Computed values

Crystal, Symmetry, System, Functional, Result
tetragonal LuMgNO, "P4/mmm, tetragonal", (110) plane strained biaxially by +3%, DFT-HSE06, calculated band gap 2.09 eV
trigonal WTaN2, "P3m1, trigonal", constrained to the WMoN2 lattice, DFT-r2SCAN, "density of states within about 0.2 eV of the Fermi level 0.723 states/eV per atom; mean Fermi velocity 2.705 10⁵ m/s; Drude plasma energy (mean over directions) 4.024 eV; Drude plasma energy (in the basal plane) 4.356 eV; Drude plasma energy (along c) 3.261 eV; resistivity times mean free path, ρλ (mean over directions) 10.12 10⁻¹⁶ Ω m²"